formula	system	functional	remark	distance from the sheet's mid-plane [Å]
one Pb adatom on a free-standing one-layer h-BN sheet with a single B vacancy whose 3 rim atoms are O in place of the host atoms	where it lands	r2SCAN+rVV10	this method missed its lab check	2.60
one Re atom on a free-standing pristine MoTe2 monolayer with the trigonal prismatic 1H structure	where it lands	r2SCAN+rVV10	this method missed its lab check	2.74